Calculations on TiCr3Ga2C2 (P3m1) with r²SCAN yield an elastic shear modulus of 99.0 GPa, a modulus of elasticity of 240 GPa, a transverse contraction ratio of 0.21, a calculated density of 6.19 g cm⁻³, a bulk modulus (K) of 137 GPa and a universal anisotropy of 0.02.
With r²SCAN, we obtain for CaRu$_{6}$P$_{4}$ (#187) an elastic shear modulus of 108 GPa, a modulus of elasticity of 282 GPa, a transverse contraction ratio of 0.30, a calculated density of 8.36 g cm⁻³, a bulk modulus (K) of 236 GPa and a universal anisotropy of 0.15.
With r²SCAN, we obtain for CaAu4InGa2 (R-3m) an elastic shear modulus of 18.3 GPa, a modulus of elasticity of 50.6 GPa, a transverse contraction ratio of 0.38, a calculated density of 10.9 g cm⁻³, a bulk modulus (K) of 61.8 GPa and a universal anisotropy of 1.9.
Calculations on LaPdF$_{6}$ (#2) with r²SCAN yield an elastic shear modulus of 25.6 GPa, a modulus of elasticity of 65.4 GPa, a transverse contraction ratio of 0.28, a calculated density of 5.50 g cm⁻³, a bulk modulus (K) of 37.5 GPa and a universal anisotropy of 8.1.